Simulation summary

| formula | case | method | remark | core-level Si 2p binding-energy shift (relative to the mean line inside the Si without the defect) [eV] |
|---|---|---|---|---|
| SiO2 on Si(001) (model 3) | Si atom (bonded to 2 O at 1.64 to 1.65 Å and 2 Si at 2.32 to 2.34 Å; 0.7 Å from the defect's centre; 0.9 Å into the Si from the interface) at a regular Si-Si bond with added H (charge 0; spin moment 1 μB; 0.5 Å into the Si from the interface) in a stack | PBEsol ΔSCF on HSE06 geometries | atoms' shifts narrowly missed their lab check; one small model of the interface; the mean of any spin-split line; the passivant doesn't stay bonded at the defect; the named bond stays whole, and another breaks; the frozen core made Si's shifts 12% too large in test molecules | 1.57 |